Simulation summary

At the PET-MAD-S 1.6 (machine-learned potential) level, Cd2Zn5S4Se3 (space group R3m) shows a bulk elastic modulus of 63 GPa.
According to DFT-PBEsol, SrNi2P2 (space group I4/mmm, #139) has a bulk elastic modulus of 64 GPa.
At the DFT-r2SCAN level, TiSiSe (space group P4/nmm) (remark: doubtful: it relaxed to a cell whose proportions differ from the given one's by over 8%) shows a bulk elastic modulus of 57 GPa.
According to DFT-r2SCAN, Hg3BeS2Se2 (space group Cmm2) has a bulk elastic modulus of 60 GPa.
According to DFT-r2SCAN, V3Nb2Al (space group P4/mmm) has a bulk elastic modulus of 167 GPa.
At the DFT-HSE06 level, ZrCoNi (space group Cmcm) (on the lattice of TaCoNi) shows a bulk elastic modulus of 260 GPa.
According to r2SCAN+rVV10, wurtzite HgTe (space group P6_3mc, #186) has a bulk elastic modulus of 42 GPa. Experiment gives HgTe (zincblende, F-43m) a bulk modulus of 43 GPa.
At the DFT-r2SCAN level, Sc2AsBi (space group P4/mmm, #123) shows a bulk elastic modulus of 76 GPa.
According to PET-OMat-S (machine-learned potential), Ru4PtNi (space group P3m1, #156) has a bulk elastic modulus of 267 GPa.
According to SevenNet-l3i5 (machine-learned potential), rutile NbO2 has a bulk elastic modulus of 237 GPa. When NbO2 (I41/a) is measured, the bulk modulus is 235 GPa.
According to DFT-r2SCAN, YPd2Al (space group P6_3/mmc, #194) has a bulk elastic modulus of 112 GPa.
At the PET-OMAD-S (machine-learned potential) level, LaAg5 (space group F-43m, #216) shows a bulk elastic modulus of 86 GPa.
At the MACE-MPA-0 (machine-learned potential) level, Re3MoO12 (space group Pmmm, #47) shows a bulk elastic modulus of 206 GPa.
According to PET-OMAD-S (machine-learned potential), AuGaClBr3 (space group P1, #1) has a bulk elastic modulus of 3 GPa.
At the DFT-PBEsol level, FeSiAl (space group I4mm, #107) shows a bulk elastic modulus of 163 GPa.
At the PET-MAD-S 1.6 (machine-learned potential) level, BaAlCuS3 (space group Cmcm, #63) shows a bulk elastic modulus of 66 GPa.